Calculated properties

AuCuGe2La2Zn4 (Amm2) by PET-MAD-S 1.6 (machine-learned potential) → E_f -0.6 eV atom⁻¹
HgCdSSe (R3m) by r2SCAN → E_f -0.5 eV atom⁻¹
mercury magnesium zinc selenide Hg3MgZn3Se7 (P1) by r2SCAN → E_f -0.7 eV atom⁻¹
magnesium beryllium zinc selenide MgBe2ZnSe4 (P-42m) by PBEsol → E_f -0.8 eV atom⁻¹
palladium boride Pd3B (P6_322) by HSE06 (remark: doubtful: it includes the strain energy of another functional's geometry) → E_f -0.4 eV atom⁻¹
Cu5Bi intermetallic (C2/m) by WC (remark: doubtful: it includes the strain energy of another functional's geometry) → E_f 0.2 eV atom⁻¹
La4ZnIn intermetallic (P4/mmm) by optB88-vdW → E_f -0.3 eV atom⁻¹
HfZrPdZn intermetallic (P4mm) by optB88-vdW → E_f -0.4 eV atom⁻¹
H2K2S (C2/c) by SCAN+rVV10 → E_f -0.8 eV atom⁻¹
vanadium selenide V2Se3 (R-3c) by LDA (remark: not the ground state; doubtful: it includes the strain energy of another functional's geometry) → E_f -0.7 eV atom⁻¹
Bi4Se3 (R-3m) by r²SCAN+D3(BJ) → E_f -0.3 eV atom⁻¹
barium strontium lead arsenide BaSrPb4As4 (P2/m) by optB88-vdW → E_f -0.6 eV atom⁻¹
ClHSZr (R3m) by LDA → E_f -1.6 eV atom⁻¹
Al2Ga4P3Sb3 (P3m1) by HSE06 → E_f -0.3 eV atom⁻¹
Ba2HN (P-3m1) by rVV10 → E_f -0.7 eV atom⁻¹
CaYCuAg intermetallic (F-43m) by PBEsol → E_f -0.2 eV atom⁻¹
molybdenum manganese silicide Mo2Mn3Si (R-3m) by WC (remark: doubtful: it includes the strain energy of another functional's geometry) → E_f -0.3 eV atom⁻¹
Pt2AuCu intermetallic (P4/mmm) by LDA → E_f 0.0 eV atom⁻¹
Hf2Ru intermetallic (I4/mmm) by SCAN → E_f -0.6 eV atom⁻¹
Ru7Rh intermetallic (P-6m2) by HSE06 (remark: doubtful: it includes the strain energy of another functional's geometry) → E_f 0.0 eV atom⁻¹
AsGaIn3P3 (R3m) by SOGGA → E_f -0.2 eV atom⁻¹
Cd2Mg2S3Se (Amm2) by r2SCAN → E_f -1.2 eV atom⁻¹
CHf2N3V2 (Cmmm) by r2SCAN → E_f -1.3 eV atom⁻¹
sodium bismuth titanium oxide NaBiTi2O6 (P4mm) by r2SCAN → E_f -2.6 eV atom⁻¹
SrIrSn intermetallic (P4/nmm) by PBEsol → E_f -0.5 eV atom⁻¹
magnesium zinc sulfide MgZn2S3 (Imm2) by r²SCAN+D3(BJ)-ATM → E_f -1.2 eV atom⁻¹
AsMgPSi (I2_12_12_1) by PBEsol → E_f -0.3 eV atom⁻¹
ZrNbMo intermetallic (P3m1) by HSE06 → E_f 0.0 eV atom⁻¹
magnesium aluminum selenide MgAl2Se4 (R-3m) by PET-MAD-S 1.6+D3(BJ) (machine-learned potential) → E_f -1.1 eV atom⁻¹
MoFe4 (I4/m) by r2SCAN (remark: doubtful) → E_f 0.1 eV atom⁻¹
Al3AsGaP2Sb (Pmm2) by HSE06 → E_f -0.5 eV atom⁻¹
Al3InP2Sb2 (Cm) by r²SCAN+SOC → E_f -0.4 eV atom⁻¹